Task: estimate the PBEsol+D3(BJ) result for CsCaBr2Cl [#65].
Answer: energy of mixing from CsCaCl3 and CsCaBr3 in the P4/mbm structure -0.907 meV/atom